Relaxed structures from a DFT study of these cases:
- Si2Cl6 adsorbed on a full inhibitor layer of aniline (bound by aniline → C6H6N* + ½ H2; 2.7 per nm²) on bare W(110)
- the reaction Si2Cl6 → Si(SiCl3)Cl2* + Cl* at a full inhibitor layer of aniline (bound by aniline → C6H6N* + ½ H2; 2.7 per nm²) on bare W(110)
- the reaction [C6H6N]* + Si2Cl6 → Cl* + [C6H6N]Si(SiCl3)Cl2* at a full inhibitor layer of aniline (bound by aniline → C6H6N* + ½ H2; 2.7 per nm²) on bare W(110)
- the reaction Si2Cl6 → Si2Cl5* + Cl* at a full inhibitor layer of aniline (bound by aniline → C6H6N* + ½ H2; 2.7 per nm²) on bare W(110)
- Si2Cl6 adsorbed on a full inhibitor layer of aniline (bound by aniline → C6H6N* + ½ H2; 2.7 per nm²), less one molecule per cell, on bare W(110)
- the reaction Si2Cl6 → Si(SiCl3)Cl2* + Cl* at a full inhibitor layer of aniline (bound by aniline → C6H6N* + ½ H2; 2.7 per nm²), less one molecule per cell, on bare W(110)

They can include metastable forms and reference structures, such as a clean host or a free molecule. Learned potentials proposed many of the starting structures, and made any amorphous part.

A slab (C24Cl6H24N4Si2W84), relaxed in r2SCAN+rVV10 with the first 42 atoms held:
144
Lattice="12.9382 0 0 -5.9863 11.47 0 0 0 27.5" pbc="T T F"
W 3.862 0.273 6
W 11.586 0.819 6
W 6.373 1.365 6
W 1.159 1.912 6
W 8.883 2.458 6
W 3.669 3.004 6
W -1.545 3.55 6
W 6.179 4.096 6
W 0.965 4.643 6
W 8.69 5.189 6
W 3.476 5.735 6
W -1.738 6.281 6
W 5.986 6.827 6
W 0.772 7.374 6
W 8.497 7.92 6
W 3.283 8.466 6
W -1.931 9.012 6
W 5.793 9.558 6
W 0.579 10.104 6
W -4.635 10.651 6
W 3.09 11.197 6
W 0 0 8.235
W 7.724 0.546 8.235
W 2.51 1.092 8.235
W 10.235 1.639 8.235
W 5.021 2.185 8.235
W -0.193 2.731 8.235
W 7.531 3.277 8.235
W 2.317 3.823 8.235
W 10.042 4.37 8.235
W 4.828 4.916 8.235
W -0.386 5.462 8.235
W 7.338 6.008 8.235
W 2.124 6.554 8.235
W -3.09 7.101 8.235
W 4.635 7.647 8.235
W -0.579 8.193 8.235
W 7.145 8.739 8.235
W 1.931 9.285 8.235
W -3.283 9.832 8.235
W 4.441 10.378 8.235
W -0.772 10.924 8.235
W 3.871 0.272 10.444
W 0.76 7.403 10.433
W 3.287 8.452 10.444
W 0.59 10.108 10.432
W 3.113 11.17 10.419
W 11.591 0.84 10.459
W 6.351 1.363 10.464
W 1.153 1.916 10.526
W 8.889 2.463 10.48
W 3.638 3.012 10.479
W -1.55 3.553 10.453
W 6.2 4.077 10.461
W 0.964 4.647 10.494
W 8.696 5.185 10.481
W 3.461 5.744 10.485
W -1.754 6.291 10.48
W 5.996 6.819 10.462
W 8.493 7.92 10.495
W -1.935 9.022 10.486
W 5.808 9.553 10.517
W -4.628 10.653 10.506
W 7.851 0.532 12.586
W 10.258 1.713 12.604
W 4.845 4.865 12.633
W -0.387 5.516 12.556
W -0.604 8.245 12.63
W -3.285 9.802 12.645
W 4.406 10.415 12.579
W 2.628 1.069 12.695
W 5.032 2.158 12.653
W -0.176 2.768 12.687
W 7.511 3.28 12.716
W 9.99 4.366 12.675
W 7.302 5.993 12.657
W 2.07 6.567 12.657
W -3.033 7.108 12.727
W 4.623 7.629 12.713
W 7.099 8.734 12.705
W 1.923 9.243 12.672
W -0.689 10.931 12.701
W 12.785 0.007 12.823
W 2.279 3.905 12.856
N 6.287 2.151 14.366
N 2.678 5.568 14.41
N 1 3.141 14.465
N 9.959 5.693 14.467
C 6.627 0.751 14.552
C 4.053 5.99 14.581
C -5.104 10.398 14.632
C -3.754 11.066 14.585
C 8.043 0.474 14.747
C 1.004 1.742 14.694
C 2.464 10.534 14.677
C 2.28 1.057 14.812
C 5 4.916 14.819
C 5.816 7.7 14.811
C 0.084 9.813 14.758
C -0.373 11.199 14.842
C 6.415 5.275 14.857
H 9.053 5.471 14.868
C 6.84 6.643 14.877
C 4.405 7.37 14.876
C 1.511 9.461 14.851
C -0.237 1.091 14.998
H -0.664 6.975 15.021
H 7.877 9.371 15.002
H 3.487 10.341 15.024
H -2.966 10.522 15.115
C 6.663 11.15 15.061
H 6.04 2.636 15.229
H 0.593 3.696 15.215
H -0.602 9.084 15.194
H 8.653 1.188 15.294
H 11.853 1.694 15.306
H 7.086 4.55 15.313
H 2.144 5.494 15.274
H 6.066 8.629 15.309
H 4.641 4.057 15.379
C -2.012 5.364 15.445
H 7.746 6.881 15.426
H 3.709 8.016 15.397
H -1.235 11.458 15.447
H 2.997 1.471 15.516
H 1.776 8.614 15.476
H 5.825 10.65 15.529
C -0.831 6.092 15.628
H 9.77 3.706 16.171
C 10.681 4.281 16.309
C 0.071 5.747 16.636
H 0.945 6.371 16.796
Cl -3.12 8.294 16.827
C -1.354 3.937 17.301
C -0.174 4.666 17.472
H -1.571 3.098 17.953
Cl 1.073 0.938 18.105
Cl 6.82 8.729 18.19
Cl 4.275 0.079 18.324
H 0.523 4.406 18.259
Si -4.112 8.91 18.494
Si -3.592 11.143 18.99
Cl -3.556 7.734 20.058
Cl -3.67 11.409 21.007

A slab (C24Cl6H24N4Si2W84), relaxed in r2SCAN+rVV10 with the first 42 atoms held:
144
Lattice="12.9382 0 0 -5.9863 11.47 0 0 0 27.5" pbc="T T F"
W 3.862 0.273 6
W 11.586 0.819 6
W 6.373 1.365 6
W 1.159 1.912 6
W 8.883 2.458 6
W 3.669 3.004 6
W -1.545 3.55 6
W 6.179 4.096 6
W 0.965 4.643 6
W 8.69 5.189 6
W 3.476 5.735 6
W -1.738 6.281 6
W 5.986 6.827 6
W 0.772 7.374 6
W 8.497 7.92 6
W 3.283 8.466 6
W -1.931 9.012 6
W 5.793 9.558 6
W 0.579 10.104 6
W -4.635 10.651 6
W 3.09 11.197 6
W 0 0 8.235
W 7.724 0.546 8.235
W 2.51 1.092 8.235
W 10.235 1.639 8.235
W 5.021 2.185 8.235
W -0.193 2.731 8.235
W 7.531 3.277 8.235
W 2.317 3.823 8.235
W 10.042 4.37 8.235
W 4.828 4.916 8.235
W -0.386 5.462 8.235
W 7.338 6.008 8.235
W 2.124 6.554 8.235
W -3.09 7.101 8.235
W 4.635 7.647 8.235
W -0.579 8.193 8.235
W 7.145 8.739 8.235
W 1.931 9.285 8.235
W -3.283 9.832 8.235
W 4.441 10.378 8.235
W -0.772 10.924 8.235
W 3.864 0.262 10.442
W 6.212 4.096 10.428
W 0.768 7.399 10.432
W 3.284 8.457 10.444
W 0.577 10.114 10.444
W 11.588 0.833 10.464
W 6.363 1.349 10.459
W 1.154 1.906 10.541
W 8.889 2.465 10.489
W 3.665 2.993 10.512
W -1.555 3.545 10.465
W 0.975 4.635 10.492
W 8.708 5.204 10.471
W 3.462 5.741 10.484
W -1.751 6.269 10.467
W 5.988 6.83 10.458
W 8.487 7.923 10.472
W -1.932 9.017 10.461
W 5.796 9.565 10.518
W -4.632 10.657 10.494
W 3.097 11.188 10.471
W 10.215 1.685 12.624
W 5.039 2.148 12.605
W 7.508 3.308 12.564
W 4.881 4.839 12.632
W -0.373 5.495 12.56
W -0.591 8.17 12.6
W -3.281 9.788 12.619
W 4.383 10.428 12.634
W 7.731 0.582 12.731
W -0.155 2.76 12.671
W 7.295 6.046 12.664
W 2.097 6.546 12.65
W -3.058 7.136 12.666
W 4.629 7.631 12.72
W 7.079 8.76 12.681
W 1.926 9.253 12.667
W -0.731 10.916 12.701
W 12.795 0.028 12.843
W 2.633 1.024 12.754
W 10.056 4.42 12.779
W 2.28 3.874 12.889
N 2.612 5.552 14.426
N -2.971 5.919 14.435
N 1.015 3.016 14.462
C 0.225 9.386 14.504
C 1.019 1.6 14.648
C 4.001 5.915 14.582
C -5.133 10.304 14.596
C -3.764 10.938 14.584
C 6.32 5.056 14.672
C 2.437 10.461 14.671
Cl 9.917 2.907 14.838
C 4.889 4.781 14.78
C 6.842 6.402 14.845
C 5.862 7.507 14.835
H -0.364 8.489 14.804
C 1.66 9.233 14.793
C 7.775 0.291 14.938
C 2.299 0.925 14.86
H -0.649 4.761 14.878
H 9.052 5.844 14.864
C 4.44 7.268 14.891
H 7.834 9.251 14.895
C -0.461 10.643 14.873
C -0.221 0.977 15.033
H 6.956 4.243 15.02
H 3.48 10.42 15.016
C 6.356 0.318 15.057
H -3.02 10.356 15.132
C 6.665 11.049 15.094
H 0.689 3.528 15.279
H 2.05 5.632 15.27
H 8.347 1.088 15.401
H 11.889 1.594 15.359
H 4.529 3.938 15.36
H 3.796 7.947 15.436
H 1.973 8.426 15.444
H 6.172 8.405 15.357
H 4.785 1.538 15.476
C -2.059 6.229 15.475
H 5.808 10.544 15.522
H -1.329 10.58 15.521
C -0.841 5.564 15.597
H 7.651 6.524 15.567
H 2.892 1.281 15.701
N 5.781 1.461 15.673
H -3.34 7.724 16.333
C -2.402 7.188 16.436
C 0.001 5.822 16.675
H 0.909 5.243 16.815
Si 6.267 1.905 17.262
Cl 7.425 3.585 17.463
C -1.552 7.456 17.499
C -0.348 6.767 17.63
Cl 9.529 0.384 17.956
Cl 0.861 9.891 18.081
H -1.833 8.199 18.236
Cl 4.513 2.282 18.263
Si 7.537 0.309 18.413
H 0.301 6.953 18.477
Cl 7.347 0.739 20.4

A slab (C24Cl6H24N4Si2W84), relaxed in r2SCAN+rVV10 with the first 42 atoms held:
144
Lattice="12.9382 0 0 -5.9863 11.47 0 0 0 27.5" pbc="T T F"
W 3.862 0.273 6
W 11.586 0.819 6
W 6.373 1.365 6
W 1.159 1.912 6
W 8.883 2.458 6
W 3.669 3.004 6
W -1.545 3.55 6
W 6.179 4.096 6
W 0.965 4.643 6
W 8.69 5.189 6
W 3.476 5.735 6
W -1.738 6.281 6
W 5.986 6.827 6
W 0.772 7.374 6
W 8.497 7.92 6
W 3.283 8.466 6
W -1.931 9.012 6
W 5.793 9.558 6
W 0.579 10.104 6
W -4.635 10.651 6
W 3.09 11.197 6
W 0 0 8.235
W 7.724 0.546 8.235
W 2.51 1.092 8.235
W 10.235 1.639 8.235
W 5.021 2.185 8.235
W -0.193 2.731 8.235
W 7.531 3.277 8.235
W 2.317 3.823 8.235
W 10.042 4.37 8.235
W 4.828 4.916 8.235
W -0.386 5.462 8.235
W 7.338 6.008 8.235
W 2.124 6.554 8.235
W -3.09 7.101 8.235
W 4.635 7.647 8.235
W -0.579 8.193 8.235
W 7.145 8.739 8.235
W 1.931 9.285 8.235
W -3.283 9.832 8.235
W 4.441 10.378 8.235
W -0.772 10.924 8.235
W 3.875 0.267 10.439
W 3.28 8.449 10.436
W 0.583 10.098 10.428
W 3.121 11.169 10.421
W 11.602 0.841 10.46
W 6.37 1.377 10.467
W 1.16 1.929 10.52
W 8.894 2.467 10.488
W 3.654 3.015 10.477
W -1.532 3.576 10.475
W 6.2 4.077 10.465
W 0.967 4.651 10.504
W 8.683 5.156 10.475
W 3.46 5.75 10.472
W -1.758 6.275 10.477
W 5.989 6.816 10.455
W 0.742 7.382 10.46
W 8.489 7.924 10.469
W -1.924 9.024 10.48
W 5.807 9.554 10.502
W -4.635 10.668 10.485
W 7.859 0.538 12.597
W 10.302 1.661 12.573
W 4.846 4.863 12.638
W -3.192 7.039 12.573
W 4.414 10.412 12.586
W 2.658 1.048 12.688
W 5.067 2.162 12.667
W -0.168 2.772 12.691
W 10.028 4.366 12.75
W 7.297 6.044 12.675
W 2.061 6.566 12.655
W 4.615 7.631 12.703
W -0.619 8.228 12.68
W 7.08 8.757 12.663
W 1.912 9.241 12.66
W -3.264 9.858 12.672
W -0.663 10.953 12.685
W 12.845 0.034 12.789
W 7.575 3.249 12.813
W 2.312 3.926 12.797
W -0.49 5.532 12.76
N 6.176 2.05 14.429
N 1.16 3.059 14.351
N 2.604 5.638 14.418
C 6.544 0.647 14.526
Cl -2.576 8.3 14.512
C 1.22 1.67 14.608
N 8.954 3.941 14.552
C 3.98 6.038 14.573
C 0.234 9.69 14.597
C 2.525 10.556 14.608
C 7.964 0.435 14.718
C -4.881 10.343 14.697
C -3.559 11.041 14.675
C 2.483 1.029 14.825
C 4.864 4.917 14.797
H 8.681 4.876 14.841
C 6.282 5.193 14.772
C 5.854 7.635 14.803
C 1.662 9.417 14.793
C -0.374 11.026 14.796
H 10.608 1.949 14.892
C 6.824 6.528 14.864
C 4.428 7.391 14.874
C -0.012 1.024 14.961
H -0.362 8.885 15.017
H 3.565 10.467 14.963
H -4.849 9.334 15.107
C 6.882 11.098 15.06
H 0.845 3.594 15.16
H 6.88 4.396 15.179
H 8.478 1.153 15.321
H 5.995 2.502 15.326
H 2.076 5.602 15.287
H 6.166 8.56 15.277
H -2.8 10.553 15.267
H -0.772 1.653 15.378
H 4.479 4.081 15.374
H 3.778 8.087 15.385
H 3.209 1.488 15.487
Si -0.834 5.709 15.471
H 7.704 6.679 15.485
H 1.941 8.611 15.46
H 6.032 10.606 15.514
H -1.156 11.159 15.536
C 9.158 3.215 15.75
C 10.066 2.172 15.812
Cl -2.718 6.063 16.48
Cl -0.338 3.976 16.742
C 8.447 3.526 16.917
H 7.774 4.375 16.935
H 10.991 0.629 16.988
C 10.267 1.435 16.971
Si 0.074 6.948 17.384
Cl 2.165 6.903 17.488
Cl -0.468 8.941 17.602
C 9.544 1.74 18.115
C 8.636 2.793 18.079
H 9.693 1.173 19.025
H 8.081 3.061 18.969
Cl -0.506 6.162 19.196

A slab (C24Cl6H24N4Si2W84), relaxed in r2SCAN+rVV10 with the first 42 atoms held:
144
Lattice="12.9382 0 0 -5.9863 11.47 0 0 0 27.5" pbc="T T F"
W 3.862 0.273 6
W 11.586 0.819 6
W 6.373 1.365 6
W 1.159 1.912 6
W 8.883 2.458 6
W 3.669 3.004 6
W -1.545 3.55 6
W 6.179 4.096 6
W 0.965 4.643 6
W 8.69 5.189 6
W 3.476 5.735 6
W -1.738 6.281 6
W 5.986 6.827 6
W 0.772 7.374 6
W 8.497 7.92 6
W 3.283 8.466 6
W -1.931 9.012 6
W 5.793 9.558 6
W 0.579 10.104 6
W -4.635 10.651 6
W 3.09 11.197 6
W 0 0 8.235
W 7.724 0.546 8.235
W 2.51 1.092 8.235
W 10.235 1.639 8.235
W 5.021 2.185 8.235
W -0.193 2.731 8.235
W 7.531 3.277 8.235
W 2.317 3.823 8.235
W 10.042 4.37 8.235
W 4.828 4.916 8.235
W -0.386 5.462 8.235
W 7.338 6.008 8.235
W 2.124 6.554 8.235
W -3.09 7.101 8.235
W 4.635 7.647 8.235
W -0.579 8.193 8.235
W 7.145 8.739 8.235
W 1.931 9.285 8.235
W -3.283 9.832 8.235
W 4.441 10.378 8.235
W -0.772 10.924 8.235
W 3.283 8.445 10.436
W 0.583 10.097 10.431
W 3.122 11.166 10.416
W 3.874 0.258 10.456
W 11.601 0.841 10.455
W 6.367 1.378 10.466
W 1.166 1.931 10.498
W 8.896 2.47 10.481
W 3.652 3.012 10.484
W -1.543 3.582 10.454
W 6.201 4.077 10.464
W 0.967 4.65 10.502
W 8.679 5.161 10.476
W 3.456 5.745 10.478
W -1.756 6.282 10.48
W 5.987 6.82 10.461
W 0.748 7.38 10.462
W 8.488 7.93 10.48
W -1.921 9.022 10.488
W 5.806 9.548 10.498
W -4.629 10.663 10.482
W 7.871 0.547 12.566
W 10.297 1.671 12.574
W 4.837 4.849 12.634
W -3.191 7.034 12.581
W 4.408 10.402 12.571
W 12.878 0.075 12.695
W 2.65 1.054 12.697
W 5.074 2.151 12.668
W -0.201 2.795 12.65
W 10.028 4.372 12.744
W 7.291 6.05 12.672
W 2.07 6.554 12.667
W 4.616 7.623 12.715
W -0.598 8.238 12.683
W 7.097 8.775 12.71
W 1.922 9.229 12.661
W -3.297 9.849 12.737
W -0.644 10.958 12.708
W 7.569 3.253 12.818
W 2.276 3.889 12.809
W -0.482 5.524 12.754
N 1.051 2.89 14.331
N 6.279 2.079 14.404
N 2.583 5.628 14.446
C 6.671 0.687 14.532
N 8.938 3.952 14.536
Cl -2.431 8.234 14.496
C 1.157 1.482 14.559
C 3.967 6.007 14.586
C 0.303 9.736 14.644
C 2.614 10.559 14.556
C 8.099 0.46 14.696
C 6.263 5.135 14.706
C 2.463 0.94 14.845
C 4.84 4.875 14.783
H 8.658 4.885 14.826
C 5.877 7.573 14.804
C 1.729 9.444 14.794
C -4.686 10.118 14.78
C -3.456 10.95 14.764
C -0.269 11.087 14.813
C -0.018 0.727 14.907
C 6.835 6.457 14.851
C 4.444 7.353 14.881
H 3.664 10.441 14.886
C 6.987 10.8 14.97
H 11.049 2.589 15.126
H 6.858 4.324 15.078
H -0.296 8.954 15.091
H 12.039 1.233 15.239
H 0.803 3.412 15.174
H 8.675 1.155 15.277
H 6.057 2.524 15.295
H 2.059 5.613 15.318
H 6.212 8.475 15.3
H -4.584 9.182 15.325
H -2.652 10.528 15.348
H 4.462 4.04 15.367
H 3.814 8.058 15.405
H 6.149 10.283 15.416
H 3.114 1.485 15.521
Si -0.757 5.774 15.507
H 7.69 6.576 15.514
H 2.017 8.636 15.451
H -1.039 11.256 15.559
C 9.152 3.221 15.742
C 10.309 2.48 15.915
Cl -2.667 5.928 16.512
C 8.235 3.265 16.801
H 7.371 3.918 16.762
Cl 0.039 4.17 16.815
C 10.523 1.724 17.064
H 11.446 1.172 17.191
Si 0.029 7.116 17.409
Cl 2.114 7.171 17.547
Cl -0.632 9.076 17.618
C 8.44 2.508 17.944
C 9.573 1.712 18.074
H 7.714 2.552 18.746
H 9.733 1.127 18.97
Cl -0.544 6.316 19.218

A slab (C24H24N4W84), relaxed in r2SCAN+rVV10 with the first 42 atoms held:
136
Lattice="12.9382 0 0 -5.9863 11.47 0 0 0 25" pbc="T T F"
W 3.862 0.273 6
W 11.586 0.819 6
W 6.373 1.365 6
W 1.159 1.912 6
W 8.883 2.458 6
W 3.669 3.004 6
W -1.545 3.55 6
W 6.179 4.096 6
W 0.965 4.643 6
W 8.69 5.189 6
W 3.476 5.735 6
W -1.738 6.281 6
W 5.986 6.827 6
W 0.772 7.374 6
W 8.497 7.92 6
W 3.283 8.466 6
W -1.931 9.012 6
W 5.793 9.558 6
W 0.579 10.104 6
W -4.635 10.651 6
W 3.09 11.197 6
W 0 0 8.235
W 7.724 0.546 8.235
W 2.51 1.092 8.235
W 10.235 1.639 8.235
W 5.021 2.185 8.235
W -0.193 2.731 8.235
W 7.531 3.277 8.235
W 2.317 3.823 8.235
W 10.042 4.37 8.235
W 4.828 4.916 8.235
W -0.386 5.462 8.235
W 7.338 6.008 8.235
W 2.124 6.554 8.235
W -3.09 7.101 8.235
W 4.635 7.647 8.235
W -0.579 8.193 8.235
W 7.145 8.739 8.235
W 1.931 9.285 8.235
W -3.283 9.832 8.235
W 4.441 10.378 8.235
W -0.772 10.924 8.235
W 3.86 0.246 10.45
W -1.558 3.563 10.431
W 6.216 4.088 10.428
W 0.773 7.399 10.448
W 11.579 0.841 10.451
W 6.373 1.34 10.479
W 1.154 1.917 10.495
W 8.887 2.457 10.477
W 3.661 2.987 10.501
W 0.976 4.639 10.486
W 8.699 5.199 10.473
W 3.468 5.738 10.487
W -1.742 6.298 10.476
W 5.991 6.828 10.464
W 8.483 7.923 10.494
W 3.278 8.449 10.456
W -1.936 9.011 10.463
W 5.786 9.549 10.503
W 0.582 10.11 10.479
W -4.637 10.644 10.486
W 3.083 11.17 10.464
W 10.243 1.698 12.576
W 5.002 2.149 12.588
W 7.528 3.301 12.593
W 4.871 4.81 12.606
W -0.361 5.491 12.552
W 2.14 6.512 12.644
W 4.408 10.389 12.577
W 12.847 0.085 12.681
W 2.58 1.042 12.72
W -0.219 2.782 12.652
W 10.041 4.391 12.693
W 7.32 6.025 12.688
W -3.052 7.113 12.677
W -0.574 8.222 12.682
W 7.122 8.78 12.748
W 1.962 9.22 12.717
W -3.357 9.805 12.685
W -0.754 10.91 12.683
W 7.735 0.607 12.757
W 4.659 7.617 12.763
W 2.236 3.839 12.876
N 0.92 2.817 14.449
N 2.68 5.503 14.431
N -2.935 5.718 14.423
C 1.046 1.388 14.594
C 6.396 4.874 14.645
C 4.092 5.803 14.578
C -3.483 10.877 14.707
H -0.618 4.565 14.84
C 4.95 4.64 14.761
H 9.075 5.714 14.83
C 6.037 7.337 14.763
C 0.519 8.667 14.759
C -0.589 9.6 14.775
C -4.667 9.966 14.763
C 7.047 0.001 14.905
C -0.106 0.57 14.908
C 2.373 0.868 14.856
N 7.445 1.301 14.896
C 6.965 6.196 14.851
C 4.587 7.156 14.879
C 1.865 9.123 14.946
C 2.143 10.514 14.859
C 6.964 10.625 14.89
C -0.322 11.028 14.891
H 6.633 1.905 15.022
H 7.023 4.048 15.002
H 0.324 7.656 15.101
H -1.498 9.216 15.216
H 3.107 10.883 15.191
H 11.922 1.041 15.259
H 0.649 3.285 15.31
H 4.576 3.789 15.325
H 2.138 5.584 15.289
H 6.406 8.214 15.285
H 6.138 10.071 15.322
H -2.65 10.487 15.274
H 4.959 0.169 15.445
H 2.573 8.462 15.411
H -4.521 9.112 15.423
C -2.023 6.028 15.456
H 2.992 1.4 15.573
C -0.805 5.357 15.57
H 7.737 6.291 15.616
H 4.066 7.771 15.604
H -3.295 7.515 16.344
C -2.356 6.977 16.432
C 0.042 5.601 16.649
H 0.953 5.023 16.769
C -1.5 7.234 17.492
C -0.296 6.544 17.612
H -1.776 7.975 18.234
H 0.362 6.73 18.452

A slab (C24Cl6H24N4Si2W84), relaxed in r2SCAN+rVV10 with the first 42 atoms held:
144
Lattice="12.9382 0 0 -5.9863 11.47 0 0 0 27.5" pbc="T T F"
W 3.862 0.273 6
W 11.586 0.819 6
W 6.373 1.365 6
W 1.159 1.912 6
W 8.883 2.458 6
W 3.669 3.004 6
W -1.545 3.55 6
W 6.179 4.096 6
W 0.965 4.643 6
W 8.69 5.189 6
W 3.476 5.735 6
W -1.738 6.281 6
W 5.986 6.827 6
W 0.772 7.374 6
W 8.497 7.92 6
W 3.283 8.466 6
W -1.931 9.012 6
W 5.793 9.558 6
W 0.579 10.104 6
W -4.635 10.651 6
W 3.09 11.197 6
W 0 0 8.235
W 7.724 0.546 8.235
W 2.51 1.092 8.235
W 10.235 1.639 8.235
W 5.021 2.185 8.235
W -0.193 2.731 8.235
W 7.531 3.277 8.235
W 2.317 3.823 8.235
W 10.042 4.37 8.235
W 4.828 4.916 8.235
W -0.386 5.462 8.235
W 7.338 6.008 8.235
W 2.124 6.554 8.235
W -3.09 7.101 8.235
W 4.635 7.647 8.235
W -0.579 8.193 8.235
W 7.145 8.739 8.235
W 1.931 9.285 8.235
W -3.283 9.832 8.235
W 4.441 10.378 8.235
W -0.772 10.924 8.235
W 3.869 0.256 10.445
W 11.588 0.833 10.449
W 6.212 4.098 10.423
W 0.772 7.404 10.449
W 6.362 1.35 10.457
W 1.153 1.905 10.532
W 8.892 2.468 10.471
W 3.665 2.99 10.507
W -1.556 3.546 10.466
W 0.972 4.633 10.487
W 8.711 5.202 10.479
W 3.465 5.74 10.487
W -1.744 6.28 10.48
W 5.988 6.826 10.459
W 8.485 7.917 10.471
W 3.273 8.454 10.451
W -1.93 9.013 10.467
W 5.792 9.559 10.511
W 0.576 10.105 10.453
W -4.63 10.651 10.491
W 3.088 11.185 10.468
W 7.505 3.287 12.542
W 10.207 1.667 12.606
W 5.008 2.166 12.604
W 4.884 4.837 12.621
W -0.378 5.486 12.553
W 2.118 6.525 12.633
W -3.305 9.783 12.605
W 4.426 10.4 12.59
W 7.722 0.543 12.655
W 2.601 1.031 12.722
W -0.164 2.75 12.669
W 7.298 6.032 12.675
W -3.053 7.124 12.668
W 4.639 7.625 12.742
W -0.567 8.216 12.675
W 7.088 8.743 12.677
W 1.951 9.264 12.744
W -0.764 10.94 12.696
W 12.795 0.021 12.828
W 10.043 4.402 12.784
W 2.271 3.872 12.892
N 2.635 5.512 14.423
N -2.971 5.89 14.445
N 1.012 3.03 14.463
C 4.03 5.842 14.591
C -5.141 10.318 14.597
C -3.774 10.955 14.593
C 1.012 1.621 14.667
C 6.346 5.001 14.693
C 1.877 10.85 14.734
C 6.63 0.161 14.829
C 2.281 0.942 14.838
H -0.655 4.723 14.828
C 4.916 4.708 14.781
C 5.892 7.447 14.848
C 0.57 8.731 14.767
C -0.659 9.51 14.766
Cl 9.763 2.838 14.855
H 9.041 5.838 14.854
C 6.867 6.343 14.865
C 4.473 7.194 14.9
H 7.824 9.267 14.901
C 1.841 9.405 14.906
C -0.614 10.939 14.92
C -0.239 0.997 15.008
H 6.992 4.197 15.046
H 7.429 2.02 15.142
H -1.551 9.021 15.142
C 6.642 11.063 15.067
H 2.771 11.333 15.119
H 0.522 7.732 15.184
H -3.035 10.39 15.166
H 11.866 1.613 15.322
H 0.671 3.549 15.267
H 4.567 3.841 15.335
H 2.08 5.578 15.274
H 6.197 8.346 15.371
H -1.416 11.445 15.434
N 6.676 1.433 15.508
C -2.076 6.137 15.512
H 3.832 7.845 15.477
H 5.778 10.559 15.483
H 2.974 1.348 15.568
C -0.856 5.472 15.603
H 7.672 6.463 15.591
H 2.579 8.971 15.564
C -2.439 7.013 16.542
H -3.381 7.551 16.469
C -0.033 5.645 16.713
H 0.884 5.071 16.817
Si 6.553 1.547 17.217
C -1.61 7.198 17.639
Cl 7.263 3.392 17.735
C -0.404 6.509 17.736
Cl 3.749 11.448 17.817
Cl 4.615 1.373 17.872
Cl 1.015 9.59 18.24
H -1.908 7.88 18.426
Si 1.799 11.464 18.455
H 0.229 6.631 18.606
Cl 7.765 0.488 20.433

A slab (C18Cl6H18N3Si2W84), relaxed in r2SCAN+rVV10 with the first 42 atoms held:
131
Lattice="12.9382 0 0 -5.9863 11.47 0 0 0 27.5" pbc="T T F"
W 3.862 0.273 6
W 11.586 0.819 6
W 6.373 1.365 6
W 1.159 1.912 6
W 8.883 2.458 6
W 3.669 3.004 6
W -1.545 3.55 6
W 6.179 4.096 6
W 0.965 4.643 6
W 8.69 5.189 6
W 3.476 5.735 6
W -1.738 6.281 6
W 5.986 6.827 6
W 0.772 7.374 6
W 8.497 7.92 6
W 3.283 8.466 6
W -1.931 9.012 6
W 5.793 9.558 6
W 0.579 10.104 6
W -4.635 10.651 6
W 3.09 11.197 6
W 0 0 8.235
W 7.724 0.546 8.235
W 2.51 1.092 8.235
W 10.235 1.639 8.235
W 5.021 2.185 8.235
W -0.193 2.731 8.235
W 7.531 3.277 8.235
W 2.317 3.823 8.235
W 10.042 4.37 8.235
W 4.828 4.916 8.235
W -0.386 5.462 8.235
W 7.338 6.008 8.235
W 2.124 6.554 8.235
W -3.09 7.101 8.235
W 4.635 7.647 8.235
W -0.579 8.193 8.235
W 7.145 8.739 8.235
W 1.931 9.285 8.235
W -3.283 9.832 8.235
W 4.441 10.378 8.235
W -0.772 10.924 8.235
W 3.873 0.277 10.437
W 11.593 0.832 10.443
W 0.752 7.388 10.439
W 3.289 8.446 10.436
W 0.59 10.102 10.428
W 3.118 11.173 10.427
W 6.366 1.367 10.477
W 1.152 1.921 10.524
W 8.887 2.463 10.504
W 3.643 3.011 10.473
W -1.546 3.561 10.474
W 6.202 4.078 10.456
W 0.96 4.646 10.502
W 8.687 5.177 10.497
W 3.46 5.74 10.481
W -1.758 6.282 10.481
W 5.998 6.811 10.464
W 8.486 7.911 10.48
W -1.93 9.024 10.47
W 5.806 9.547 10.509
W -4.627 10.655 10.489
W 7.826 0.462 12.63
W 10.246 1.658 12.611
W 4.869 4.842 12.617
W 2.1 6.55 12.623
W -0.603 8.244 12.591
W 1.937 9.22 12.65
W -3.31 9.861 12.603
W 4.403 10.397 12.585
W 2.619 1.08 12.701
W 5.024 2.144 12.658
W -0.161 2.749 12.675
W 10.061 4.414 12.732
W -0.416 5.532 12.668
W 7.328 5.997 12.711
W -3.138 7.177 12.694
W 4.645 7.613 12.72
W 7.081 8.743 12.676
W -0.704 10.916 12.693
W 12.786 0.015 12.797
W 7.516 3.204 12.786
W 2.28 3.891 12.846
N 6.183 2.037 14.399
N 2.688 5.537 14.378
N 0.995 3.115 14.461
C 6.497 0.622 14.552
Cl 9.375 2.986 14.619
C 4.059 5.938 14.56
C -5.12 10.377 14.591
C -3.772 11.044 14.575
C 0.997 1.715 14.683
Si -2.232 5.728 14.74
C -0.033 9.689 14.708
C 7.905 0.334 14.785
C 2.266 1.03 14.819
C 4.976 4.84 14.798
C 1.392 9.337 14.837
C 2.337 10.408 14.755
C -0.498 11.073 14.837
C 6.39 5.165 14.864
C 6.836 6.519 14.918
C 4.428 7.305 14.885
C 5.842 7.599 14.854
H 7.854 9.343 14.945
C -0.251 1.062 14.969
C 6.647 11.122 15.028
H -0.716 8.948 15.123
H 3.346 10.222 15.129
H -3 10.493 15.115
H 0.581 3.668 15.209
H 2.153 5.498 15.243
H 11.841 1.657 15.285
H 6.024 2.53 15.277
H 4.583 3.984 15.338
H 7.049 4.43 15.31
Cl -0.115 6.111 15.329
Cl -2.967 7.779 15.323
H 8.468 1.016 15.403
H 3.731 7.954 15.401
H 1.637 8.451 15.413
H 6.116 8.519 15.356
H 2.98 1.439 15.528
H 7.739 6.721 15.476
H 5.802 10.618 15.479
H -1.356 11.319 15.451
Si -2.55 4.985 17.005
Cl -1.385 3.316 17.401
Cl 8.474 4.529 17.624
Cl -1.898 6.417 18.332
